Computed values

| compound | system | theory | remark | enthalpy relative to the separated reactants at 298 K [kJ mol⁻¹] |
|---|---|---|---|---|
| the reactant complex of the gas-phase protolysis In(CH3)3 + N2H4 → In(NH2NH)(CH3)2 + CH4 | singlet | r2SCAN-D4//ωB97X-D3(BJ) | not checked against measurements | -68.6 |
| reactant complex of the gas-phase reaction Hf(CH3O)3Cp + HOSiH2OSiH2OH → Hf(OSiH2OSiH2OH)(CH3O)2Cp + CH3OH | singlet; path: direct proton transfer from the second OH; second reactant: a molecular model of a pair of neighbouring silanols; surface modeled: silica | PW6B95-D3(BJ)//ωB97X-D3(BJ) | not checked against measurements | -63.8 |
| the product complex of the gas-phase ligand exchange IrCl(CO)3 + Zn(C2H5)2 → Ir(C2H5)(CO)3 + Zn(C2H5)Cl | singlet | PW6B95-D3(BJ)//ωB97X-D3(BJ) | not checked against measurements | -98.1 |
| product-side complex in the gas-phase protolytic ligand exchange Ir(CH2CHCH2)(CO)3 + N2H4 → Ir(NH2NH)(CO)3 + CH3CHCH2 | spin-zero state | ωB97M-V//ωB97X-D3(BJ) | not checked against measurements | -2.3 |
| gas-phase IrF6 + TiCl4 ligand-exchange product complex before dissociation into IrClF5 and TiCl3F | spin multiplicity 4 | ωB97M-V//ωB97X-D3(BJ) | not checked against measurements; strong spin-orbit coupling is left out | -94.2 |
| the reactant complex of the gas-phase protolysis SnCl2 + HCOOH → Sn(HCOO)Cl + HCl | singlet | PW6B95-D3(BJ)//ωB97X-D3(BJ) | not checked against measurements | -75.8 |
| reactant complex of the gas-phase ligand exchange Mo(CH2CHCH2)Cp(CO)2 + AlH3 → MoH(CH2CHCH2)(CO)2 + AlH2Cp | spin-zero state | ωB97M-V//ωB97X-D3(BJ) | not checked against measurements | -57.0 |
| product-side complex on the gas-phase pathway from SiCl3(CH2CH2CH3) + Si(O)(OSiH3)3 to SiCl3(CHCH2CH3) + Si(OH)(OSiH3)3 | doublet; second reactant: a molecular model of a non-bridging oxygen, which is an Si-O radical; surface modeled: silica | ωB97M-V//ωB97X-D3(BJ) | not checked against measurements | -126.8 |
| pre-reaction complex of the gas-phase oxidative addition Ru(CO)3 + CH3OH → RuH(CH3O)(CO)3 | spin-zero state | r2SCAN-D4//ωB97X-D3(BJ) | not checked against measurements | -115.1 |
| product complex of the gas-phase silylation Ir(C2H4)2Cp + SiH4 → Ir(C2H4)2(SiH3) + CpH | spin-zero state | ωB97M-V//ωB97X-D3(BJ) | not checked against measurements | -23.6 |
| gas-phase TaF5 + AlI3 ligand-exchange product complex before dissociation into TaF4I and AlFI2 | spin-zero state | PBE0-D3(BJ)//ωB97X-D3(BJ) | not checked against measurements | -110.1 |
| an intermediate of the gas-phase ligand exchange Rh(CH2CHCH2)(CO)2 + Al(CH3)3 → Rh(CH3)(CO)2 + Al(CH2CHCH2)(CH3)2 | singlet, with both the old and the new bonds | ωB97M-V//ωB97X-D3(BJ) | not checked against measurements | -3.7 |